First-principles data

CsBeSi3P5 (C2/c, #15); r2SCAN+rVV10; net magnetic moment 0.00 μB/atom
TiSi (I41/amd, #141); r2SCAN; net magnetic moment 0.00 μB/atom
wurtzite MgS (P63mc, #186); r2SCAN; net magnetic moment 0.00 μB/atom
SrPb2Cd2S3F4 (C2); r2SCAN; net magnetic moment 0.00 μB/atom
La12Mo11O36 (P1, #1); r2SCAN+U; net magnetic moment 0.00 μB/atom
Ti31N38 (P-4m2, #115); r2SCAN; net magnetic moment 0.00 μB/atom
CaSi2S5 (I-42d, #122); r2SCAN; net magnetic moment 0.00 μB/atom
Y10Rh3Pd27 (I4/m, #87); PBEsol (remark: the magnetic order is undecided); net magnetic moment 0.01 μB/atom
defect zinc blende Si3P4; r2SCAN; net magnetic moment 0.00 μB/atom
CoNi6Pb (P4/nmm); r2SCAN (remark: the magnetic order is undecided); net magnetic moment 0.72 μB/atom
La4ThSe4S4 (I-4); r2SCAN+rVV10; net magnetic moment 0.00 μB/atom
CuZn16Sn8Si8P31 (P1, #1); r2SCAN; net magnetic moment 0.00 μB/atom
Lu6CoV5O24 (I-4); r2SCAN+U; net magnetic moment 0.00 μB/atom
Pt3Al2Si4 (P-3m1, #164); r2SCAN; net magnetic moment 0.00 μB/atom
Pt2SbTe3 (P-3m1, #164); LDA; net magnetic moment 0.00 μB/atom
Pb2MoO5 (Cc, #9); HSE06+D3; net magnetic moment 0.00 μB/atom
CoAs (P63/mmc, #194); r2SCAN; net magnetic moment 0.00 μB/atom
HfZr4N (C2/c); r2SCAN; net magnetic moment 0.00 μB/atom
La2Ru3Os (R-3m, #166); r2SCAN; net magnetic moment 0.00 μB/atom
Ti2W2AlC3 (P-6m2); r2SCAN; net magnetic moment 0.00 μB/atom
Ni16AlSi7O32 (P-43m, #215); r2SCAN+U (remark: the magnetic order is undecided); net magnetic moment 0.27 μB/atom
HgTi11Ge11WO48 (Amm2); r2SCAN; net magnetic moment 0.00 μB/atom
RbFe6Co14Ga10 (P-4m2, #115); r2SCAN (remark: the magnetic order is undecided); net magnetic moment 1.11 μB/atom
Ta3Mo (Fm-3m, #225); r2SCAN; net magnetic moment 0.00 μB/atom